First-principles data

Q: What does DFT-r2SCAN give for Co solute at a Σ7 (111) twist boundary in fcc Cu (Cu-site substitution at the loosest site, GB area per solute 1.16 nm²) (remark: this method missed its lab check)?
A: The segregation energy from a substitutional site in bulk Cu (negative if bound) is 0.03 eV.